DFT results

With HSE, we obtain for Ru on Ga's site in wurtzite GaN in P63mc (charge +2, spin 1/2, about Cs symmetry, nucleus: Ga with 4 N at 1.93 to 2.03 Å, 3.26 Å from the atom with the most spin) a ⁶⁹Ga quadrupolar coupling constant C_Q of 29.0 MHz, a quadrupole asymmetry parameter of 0.06, a Voronoi spin population of the atom of 0.008 electrons, a N_s↑ − N_s↓ in the atom's PAW sphere of 0.001 electrons, a local p-channel spin population (PAW-sphere projection) of 0.008 electrons and a d-projected spin magnetization within the atom's PAW sphere of 0.002 electrons.